Calculated properties

PET-OMat-S (machine-learned potential) run on intermetallic Zr8Cu [I4/mmm, tetragonal] finished: E_form = 0.05 eV/atom
HSE12 run on calcium palladium gallium germanide Ca3Pd2Ga3Ge [P-62m, hexagonal], (10-10) face, 12.6 Å thick film finished: density of states within about 0.2 eV of the Fermi energy = 0.309 states/eV per atom
HSE03 run on intermetallic NiAl2 (100) [I4/mmm, tetragonal], 6.0 Å thick film finished: theoretical energy gap = 0.00 eV
vdW-DF3-opt1 run on B19 WIr finished: density of states within about 0.2 eV of the Fermi energy = 0.622 states/eV per atom, avg. Fermi velocity v_F = 5.862 10⁵ m/s
EV93 run on Pb2CdSTe2 (11-20) [P-3m1, trigonal], 10.8 Å thick film finished: ionization potential = 4.33 eV
LDA run on intermetallic VPt7 (100) [I4/mmm, tetragonal], 9.7 Å thick film (remark: doubtful) finished: WF = 5.46 eV
vdW-DF-cx run on intermetallic TiMo5IrAg [Pmm2, orthorhombic], platinum dopant on a silver site (Pt(Ag)), 1 in every 4 substituted (remark: doubtful: it includes the strain energy of another functional's geometry) finished: energy of substitution = -2.14 eV
r2SCAN run on intermetallic Y5PdAl4 (110) [P4/mmm, tetragonal], 7.5 Å thick film finished: WF = 3.65 eV
r2SCAN run on intermetallic NiFe (100) [P4/nmm, tetragonal], 7.3 Å thick film finished: WF = 4.16 eV
vdW-DF2 run on RbBS3 [P21/c, monoclinic], cesium dopant on a rubidium site (Cs(Rb)), 1 in every 8 substituted (remark: doubtful: it includes the strain energy of another functional's geometry) finished: energy of substitution = -0.09 eV
r2SCAN run on intermetallic FeIr3 [Pm-3m, cubic], rhodium dopant on an iridium site (Rh(Ir)), 1 in every 24 substituted finished: lattice parameter a = 3.810 Å, average of the 12 shortest interatomic distances from the doping site = 2.693 Å, relative change in mean atomic volume = -0.125 %
SOGGA run on intermetallic WAl (101) [P4/nmm, tetragonal], 11.3 Å thick film finished: theoretical energy gap = 0.00 eV
PET-OMat-S (machine-learned potential) run on lanthanum yttrium oxide LaYO3 [P-6m2, hexagonal], neutral yttrium vacancy defect (Vac(Y)), pure-element reservoirs, 45-atom supercell finished: formation enthalpy = 11.08 eV
rVV10 run on Hf2VS4Se2 [C2/m, monoclinic], 2D sheet, number of layers: 1 finished: E_form = -1.18 eV/atom
PBEsol run on Li2CdSb [Fm-3m], (110) surface, 7.1 Å film finished: WF = 3.92 eV
r2SCAN+SOC run on magnesium lanthanum silver silicide MgLaAgSi2 [I-4m2, tetragonal], (100) face, 8.5 Å thick film finished: γ_surf = 1.28 J m-2
LDA (VWN) run on PuSi [Pnma] finished: density of states within about 0.4 eV of the Fermi energy = 2.884 states/eV per atom, spin polarisation in the vicinity of the Fermi level = 80.00 %, maximum atom-resolved spin moment = 4.956 μB
PBEsol run on zirconium tungsten germanide Zr2WGe2 [P4/mbm, tetragonal], (100) face, 6.8 Å thick film finished: density of states within about 0.2 eV of the Fermi energy = 0.930 states/eV per atom
r2SCAN run on intermetallic Mn3Ni2 [P4/mmm, tetragonal] finished: cell volume per atom = 12.9 Å³ per atom
r2SCAN run on Co2WSi2 [Fmmm] finished: elastic Debye temperature θ_D = 457.8 K
HSE06 run on Pb7S3Se3Te [P1] finished: theoretical width of the largest electronic gap close to E_F = 0.869 eV, theoretical HOMO-LUMO gap = 0.869 eV
r2SCAN+SOC run on calcium platinum palladium silicide Ca2Pt3PdSi4 [C222, orthorhombic], germanium dopant on a silicon site (Ge(Si)) (site 2 of 3), 1 in every 12 substituted finished: density of states within about 0.4 eV of the Fermi energy = 0.421 states/eV per atom
r2SCAN+D3(BJ) run on Ca2OCl2 [P-3m1, trigonal] finished: CBM effective mass = 0.84 mₑ
LDA run on ScPt2Zn2Ga2 [R-3m], (0001) surface, 20.7 Å film finished: WF = 4.15 eV